Simulation summary

compound & symmetry & case & theory & remark & change in rigid work of separation per Ga atom relative to the pure crystal [eV] & maximum traction under rigid separation (estimated at the r2SCAN peak-traction opening) [GPa] & relative change in peak traction compared with the pure crystal, estimated at the r2SCAN peak opening [%] \\
\hline
Ir & Fm-3m & cleavage through a sheet of Ga on Ir sites in the (111) plane, 3.91 Ga per nm² or 1 per 4 primitive cells of the plane, neutral cell, cut between atomic planes 2.22 Å apart & r²SCAN+rVV10 on r²SCAN geometries & not checked against measurements & -0.51 & 41.8 & -7.3 \\